At the r²SCAN+rVV10 level, orthorhombic La2MgS4 (space group Pnma) (at 600 K) shows a single-grain lattice thermal conductivity κ_l (a axis, 100 nm grain) of 0.75 W m⁻¹ K⁻¹, a grain-interior phonon thermal conductivity parallel to b at 100 nm grain size of 1.3 W m⁻¹ K⁻¹ and a grain-interior phonon thermal conductivity parallel to c at 100 nm grain size of 0.99 W m⁻¹ K⁻¹.

At the r2SCAN level, orthorhombic Na3POS3 (sodium trithiophosphate) (space group Cmc21) (at 300 K) shows a single-grain lattice thermal conductivity κ_l (a axis, 100 nm grain) of 0.89 W m⁻¹ K⁻¹, a grain-interior phonon thermal conductivity parallel to b at 100 nm grain size of 0.72 W m⁻¹ K⁻¹ and a grain-interior phonon thermal conductivity parallel to c at 100 nm grain size of 1.2 W m⁻¹ K⁻¹.

According to r2SCAN, orthorhombic ZnInON (space group Pmc21) (at 300 K) has a single-grain lattice thermal conductivity κ_l (a axis, 100 nm grain) of 8.9 W m⁻¹ K⁻¹, a grain-interior phonon thermal conductivity parallel to b at 100 nm grain size of 6.6 W m⁻¹ K⁻¹ and a grain-interior phonon thermal conductivity parallel to c at 100 nm grain size of 8.4 W m⁻¹ K⁻¹.

At the r2SCAN level, triclinic MgTiO3 (magnesium titanate) (space group P-1) (at 300 K) shows a single-grain lattice thermal conductivity κ_l (a axis, 100 nm grain) of 11 W m⁻¹ K⁻¹, a grain-interior phonon thermal conductivity parallel to b at 100 nm grain size of 9.1 W m⁻¹ K⁻¹ and a grain-interior phonon thermal conductivity parallel to c at 100 nm grain size of 5.5 W m⁻¹ K⁻¹.

At the r2SCAN level, monoclinic Sr2NbN3 (space group C2/c) (at 300 K) shows a single-grain lattice thermal conductivity κ_l (a axis, 100 nm grain) of 2.0 W m⁻¹ K⁻¹, a grain-interior phonon thermal conductivity parallel to b at 100 nm grain size of 1.7 W m⁻¹ K⁻¹ and a grain-interior phonon thermal conductivity parallel to c at 100 nm grain size of 1.7 W m⁻¹ K⁻¹.

According to r2SCAN, delafossite SmCuO2 (at 300 K) has a single-grain lattice thermal conductivity κ_l (a axis, 100 nm grain) of 5.8 W m⁻¹ K⁻¹, a grain-interior phonon thermal conductivity parallel to b at 100 nm grain size of 5.8 W m⁻¹ K⁻¹ and a grain-interior phonon thermal conductivity parallel to c at 100 nm grain size of 6.0 W m⁻¹ K⁻¹.

According to r²SCAN+rVV10, trigonal Nb3SeI3Br4 (space group P3m1) (at 300 K) has a single-grain lattice thermal conductivity κ_l (a axis, 100 nm grain) of 2.5 W m⁻¹ K⁻¹, a grain-interior phonon thermal conductivity parallel to b at 100 nm grain size of 2.5 W m⁻¹ K⁻¹ and a grain-interior phonon thermal conductivity parallel to c at 100 nm grain size of 0.54 W m⁻¹ K⁻¹.

At the r²SCAN+rVV10 level, Sb2AsSe2 (space group C2/m) (at 300 K) shows a single-grain lattice thermal conductivity κ_l (a axis, 100 nm grain) of 0.53 W m⁻¹ K⁻¹, a grain-interior phonon thermal conductivity parallel to b at 100 nm grain size of 2.8 W m⁻¹ K⁻¹ and a grain-interior phonon thermal conductivity parallel to c at 100 nm grain size of 0.65 W m⁻¹ K⁻¹.

According to r2SCAN, orthorhombic Ca3CrN3 (space group Cmcm) (at 600 K) has a single-grain lattice thermal conductivity κ_l (a axis, 100 nm grain) of 2.9 W m⁻¹ K⁻¹, a grain-interior phonon thermal conductivity parallel to b at 100 nm grain size of 3.0 W m⁻¹ K⁻¹ and a grain-interior phonon thermal conductivity parallel to c at 100 nm grain size of 3.6 W m⁻¹ K⁻¹.

According to r²SCAN+U, tetragonal ZrTaVO6 (space group P42nm) (at 300 K) has a single-grain lattice thermal conductivity κ_l (a axis, 100 nm grain) of 5.3 W m⁻¹ K⁻¹, a grain-interior phonon thermal conductivity parallel to b at 100 nm grain size of 5.3 W m⁻¹ K⁻¹ and a grain-interior phonon thermal conductivity parallel to c at 100 nm grain size of 4.0 W m⁻¹ K⁻¹.